formula  system  theory  remark  result
near-interface C_O plus H in an a-HfO2/a-In2O3 stack  6.4 Å into the a-In2O3 from interface 1  HISS  one site in one model; includes a wider rearrangement of the stack; an unsure charge correction; its depth differs with its charge; not checked against measurements  passivation reaction energy at the midgap Fermi level of amorphous In2O3, chemical potential set by H2 molecules (negative if exothermic) -2.42 eV
bare α-Al2O3(0001)  band of the antisymmetric Al-O stretch of O bonded to three Al and Mo (the higher in wavenumber of 2 such; one mode per cell) at the reacting site after the step MoF6 → MoF5* + F*, 1.4 nm² cell  PBEsol  such values missed their lab check in r2SCAN+rVV10; the product may have lower forms  harmonic frequency 761 cm^-1
hexagonal La2O3  V_O-Sr_La associate, charge 0, spin 1/2, on the O site with 6 La at a mean 2.73 Å, about Cs symmetry, nucleus: La with 6 O at 2.30 to 2.71 Å, 4.12 Å from the atom with the most spin, mean of 2 alike  DD-PBE0 on HSE06 geometries  the isotropic part lacks core polarization  isotropic HFCC for lanthanum-139 123 MHz; anisotropic ¹³⁹La hyperfine coupling constant b (A∥ = a + 2b) 20.9 MHz
gaseous SnH3(OSiMe3)  name: trihydrido(trimethylsiloxo)tin  binary-encounter-Bethe (BEB) theory on G0W0 levels//ωB97X-D3(BJ)  not checked against measurements  Maxwellian electron-impact ionization rate coefficient at T_e = 2 eV 3.8e-16 m³/s; Maxwellian electron-impact ionization rate coefficient at T_e = 3 eV 3.6e-15 m³/s; Maxwellian electron-impact ionization rate coefficient at T_e = 5 eV 2.5e-14 m³/s; Maxwellian electron-impact ionization rate coefficient at T_e = 10 eV 1.4e-13 m³/s
amorphous phase of In-Ga-Zn-O with 1:2:1 cation stoichiometry  Ga atom (bonded to 5 O; 3.72 Å from the defect) at an O vacancy holding one H (charge -1; as H on metal; the missing O was bonded to 2 Ga and 1 Zn; nearest metals Ga at 1.4 Å, Ga at 2.1 Å, Zn at 2.6 Å, Ga at 2.9 Å and Ga at 3.1 Å)  r2SCAN  such values missed their lab check; a learned potential made the glass; it may ionize in a larger cell; metals trap two of the electrons, and in HSE06 such forms are almost never as stable as charge +1; the sign means little, as η is near 1  ⁷¹Ga NMR quadrupolar coupling parameter C_Q -8.6 MHz; quadrupolar asymmetry parameter η_Q 0.99
amorphous HfO2 film on amorphous InGa3Zn2O8  O atom (bonded to 3 Hf at 2.02 to 2.29 Å; 2.1 Å from the defect's centre; 5.6 Å into the amorphous HfO2 from the other interface) at an O vacancy (charge +2; 5.8 Å into the amorphous HfO2 from the interface) in a stack  HSE06 ΔSCF  atoms' shifts narrowly missed their lab check; one small model of the interface  O 1s chemical shift from the average binding energy in the bulk-like region of the amorphous HfO2 in the absence of the defect 0.49 eV
(101)-oriented α-cristobalite SiO2 with a single-silanol surface concentration of 4.9 × 10¹⁴ cm⁻²  Hf atom (in C7H17HfN2O2; bonded to 2 N and 2 O, and to 2 O of the surface) of the adsorbed product of the step O-Hf(NEtMe)3* + HCOOH → O-Hf(NEtMe)2(O2CH)* + HNEtMe (earlier: Hf(NEtMe)4 binds at O-H and loses NEtMe as HNEtMe), surface concentration Γ = 0.61 nm⁻²  r2SCAN on r2SCAN+rVV10 geometries  the product may have lower forms  Hf Bader charge (ground state) 2.50 e; Bader charge on Hf in the core-hole state, including the charge of the hole 2.56 e; screening electrons gained by the adsorbate with the core hole (Bader count, which overstates charge transfer) 0.25
Al(N(CH3)2)3 adsorbed on Al-terminated θ-CuAl2(001) precovered with 2.2 acac per nm²  1.83 nm² cell, acac: acetylacetonate  RPBE//rev-vdW-DF2  the same calculation in rev-vdW-DF2 missed its lab check on clean surfaces; the surface itself rearranges; the layer rearranges into a higher form than its reference, and a lower one may exist; the layer has a lower arrangement that the search missed  surface binding energy of the adsorbate, E_b (negative if bound) 2.03 eV; shift in adsorption energy vs. the clean surface (positive if weaker) 3.10 eV
distorted, bare (100) slab of cubic TaN  P atom (bonded to N and 2 Ta of the surface) of reacted PCl3 (split into P (on N and Ta) and 3 × Cl (on Ta)), surface concentration Γ = 0.65 nm⁻²  r2SCAN on r2SCAN+rVV10 geometries  the thin slab distorts; the surface is metastable, as it has a lower form; other products may be lower  P Bader charge (ground state) 0.07 e; Bader charge on P in the core-hole state, including the charge of the hole -0.24 e; screening electrons gained by the adsorbate with the core hole (Bader count, which overstates charge transfer) 1.32
amorphous gallium-zinc oxide (2:1 Ga:Zn)  O atom (neighbours Ga at 1.82 Å (which has 4 O), Zn at 1.87 Å (4 O), Zn at 2.02 Å (4 O); 3.33 Å from the defect) at an O vacancy holding one H (charge -1; as H on metal; the missing O was bonded to 3 Ga; nearest metals Ga at 1.2 Å, Ga at 1.8 Å, Ga at 2.8 Å, Ga at 2.9 Å and Zn at 3.5 Å)  LAK on r2SCAN geometries  such values missed their lab check; a learned potential made the glass; metals trap two of the electrons  ¹⁷O C_Q 4.87 MHz; quadrupolar asymmetry parameter η_Q 0.59
clean Al(111)  reaction InMe3 → InMe2* + Me* (dissociative adsorption), cell cross-section 1.10 nm² parallel to the surface  RPBE//r2SCAN+rVV10  not checked against measurements  E_ads before reaction (negative = bound) 0.18 eV; product energy referenced to the separated reactants -0.22 eV
the reaction HI* → H* + I* on Mo(110) precovered with 10.7 F per nm²  1.12 nm² cell  rev-vdW-DF2  this method missed its lab check on clean surfaces' barriers; the layer rearranges into a higher form than its reference, and a lower one may exist; the layer has a lower arrangement that the search missed; the saddle is mainly another motion than the bond's breaking; the top lies below the separated reactants or products  E_a of the reverse step, with the products adsorbed apart as the reference 2.17 eV